Calculated properties

Task: estimate the HSE06 result for the (Zr(Al)–B(Al)) defect complex in AlN (charge -1, spin 1, about Cs symmetry, nucleus: Al with 4 N at 1.87 to 1.90 Å, 5.39 Å from the atom with the most spin, mean of 2 alike) (remark: sensitive to the k-mesh).
Answer: quadrupole coupling eQVzz/h of ²⁷Al 2.09 MHz, field-gradient asymmetry η 0.89, net spin on the atom (in its Voronoi cell) 0.009 electrons, net s spin on the atom (in its PAW sphere) 0.002 electrons, net p spin on the atom (in its PAW sphere) 0.003 electrons and net d spin on the atom (in its PAW sphere) 0.001 electrons